[r2SCAN+rVV10] In2S3 (Cmc2_1): layer thickness between outermost atomic planes = 7.06 Å, bulk layer spacing d = 9.46 Å, nearest atom-pair distance across the interlayer gap = 3.69 Å
[r2SCAN+rVV10] Ga2AlTe3 (C2/m): layer thickness between outermost atomic planes = 5.51 Å, bulk layer spacing d = 7.71 Å, nearest atom-pair distance across the interlayer gap = 4.05 Å